Computed values

When the reaction MoO2Cl2 → MoO2Cl2* (between the inhibitors) at a full inhibitor layer of isopropanol (bound by iPrOH → C3H7O* + ½ H2; 5.0 per nm²), less one molecule per cell, on bare TiN(100) (1.78 nm² cell, gas at 10 Pa) is calculated with transition-state theory on rev-vdW-DF2//r2SCAN+rVV10 (remark: not checked against measurements; a lower path may exist; from a constrained structure, not a true saddle; the top may be a constrained point on the way into the layer; with estimated vibrations), the common logarithm of the net per-site reaction rate in s⁻¹ at 250 °C, competition from other reactions ignored is 4.2, the common logarithm of the net per-site reaction rate in s⁻¹ at 400 °C, competition from other reactions ignored is 3.8 and the common logarithm of the net per-site reaction rate in s⁻¹ at 550 °C, competition from other reactions ignored is 3.2.

When the reaction [C4H10O2Si]H* + Ru(EtCp)2 → [C4H10O2Si]Ru(EtCp)* + EtCpH (Ru(EtCp)2 = bis(ethylcyclopentadienyl)ruthenium) at a full inhibitor layer of butyltrihydroxysilane (bound by Si(nBu)(OH)3 + H* → SiC4H11O2* + H2O; 2.8 per nm²) on amorphous SiO2 with 4.1 OH/nm² (1.45 nm² cell, gas at 10 Pa) is calculated with transition-state theory on r2SCAN+rVV10 (remark: not checked against measurements; one patch of a glass that a learned potential made; the slab has a lower form; with estimated vibrations), the log10 of the frequency factor for desorption of the gaseous product in s⁻¹ at 250 °C is 20.5.

We ran transition-state theory on optB88-vdW//r2SCAN+rVV10 on the reaction MoO2Cl2 → MoO2Cl* + Cl* at a full inhibitor layer of (dimethylamino)trimethylsilane (bound by SiMe3(NMe2) + H* → SiC3H9* + C2H7N; 3.1 per nm²) on hydroxylated (-111) surface of monoclinic HfO2 with terminal and bridging OH coverages of 2.3 and 2.3 nm⁻², respectively (1.31 nm² cell, gas at 10 Pa) (remark: not checked against measurements; from a constrained structure, not a true saddle; the top may be a constrained point on the way into the layer; the top of the way in, as none of the reaction's own was located; with estimated vibrations) and found that its Arrhenius activation energy at 400 °C, relative to the adsorbed state is 0.84 eV, its log10 of the first-order rate constant for reaction of the adsorbed species, in s⁻¹, at 400 °C is 4.8 and its log10(r_fwd / s⁻¹) per site at 400 °C, reverse reaction neglected is -5.1.

When tris(methylcyclopentadienyl)yttrium adsorbed on a full inhibitor layer of aniline (bound by aniline → C6H6N* + ½ H2; 2.7 per nm²), less one molecule per cell, on clean (110) facet of W (1.48 nm² cell) is calculated with transition-state theory on r2SCAN+rVV10 (remark: not checked against measurements; with estimated vibrations), the Arrhenius E_des for intact molecular desorption at 250 °C is 1.80 eV, the log10 of the desorption prefactor of the molecularly adsorbed species in s⁻¹ at 250 °C is 19.9, the log10(k_des/s⁻¹) for molecular desorption at 150 °C is -1.6, the log10(k_des/s⁻¹) for molecular desorption at 250 °C is 2.5 and the log10(k_des/s⁻¹) for molecular desorption at 350 °C is 5.3.

We ran transition-state theory on optB88-vdW//r2SCAN+rVV10 on the reaction HfCl4 → HfCl3* + Cl* at a full inhibitor layer of FC6H4NH2 (bound by FC6H4NH2 → C6H5NF* + ½ H2; 5.4 per nm²), less one molecule per cell, on bare Cu(111) (1.48 nm² cell, gas at 10 Pa) (remark: not checked against measurements; the inhibitors move aside, over an unknown barrier; the top may be a constrained point on the way into the layer; with estimated vibrations) and found that its log10 of the first-order rate constant for reaction of the adsorbed species, in s⁻¹, at 250 °C is 1.9.

We ran optB88-vdW//r2SCAN+rVV10 on the reaction Ru(tmm)(CO)3 → Ru(tmm)(CO)2* + CO* (Ru(tmm)(CO)3 = tricarbonyl(trimethylenemethane)ruthenium) at a full inhibitor layer of (dimethylamino)trimethylsilane (bound by SiMe3(NMe2) → SiC3H9* + C2H6N*; 1.1 per nm²) on Ru(0001) surface covered by a quarter monolayer of oxygen on hcp sites in a (2×2) pattern (1.76 nm² cell) (remark: not checked against measurements; a higher saddle may lie on the way; from a constrained structure, not a true saddle; the inhibitors move aside, over an unknown barrier) and found that its transition-state energy referenced to the reactants at infinite separation is -0.90 eV, its activation barrier relative to the adsorbed state is 0.48 eV and its shift of the transition-state energy by the inhibitor, inhibited less uninhibited surface, each at its best site is 1.25 eV.

When the reaction [C4H9O3P]H* + MoO2Cl2 → [C4H9O3P]MoOCl2(OH)* at a full inhibitor layer of butylphosphonic acid (bound by BuPO3H2 → PC4H10O3* + ½ H2; 5.4 per nm²), less one molecule per cell, on clean (0001) facet of Co (1.47 nm² cell, gas at 10 Pa) is calculated with transition-state theory on optB88-vdW//r2SCAN+rVV10 (remark: not checked against measurements; from a constrained structure, not a true saddle; the product can fall back, so it assumes a further step that takes 1 s; the top may be a constrained point on the way into the layer; with estimated vibrations), the common logarithm of the net per-site reaction rate in s⁻¹ at 250 °C, competition from other reactions ignored is -3.1, the common logarithm of the net per-site reaction rate in s⁻¹ at 400 °C, competition from other reactions ignored is -5.4 and the common logarithm of the net per-site reaction rate in s⁻¹ at 550 °C, competition from other reactions ignored is -6.8.

We ran transition-state theory on r2SCAN+rVV10 on the reaction HfCp2Me2 → HfC6H8* + C5H5* + CH3* (in which further bonds part too; HfCp2Me2 = bis(cyclopentadienyl)dimethylhafnium) on clean (110) facet of Mo (1.12 nm² cell, gas at 10 Pa) (remark: this method missed its lab check on sticking probabilities; a higher saddle may lie on the way; other bonds change too; the saddle covers only part of the step; with estimated vibrations) and found that its log10 of the back-reaction rate constant in s⁻¹ at 250 °C is -3.5 and its log10 of the reactive sticking coefficient at 250 °C is 0.0.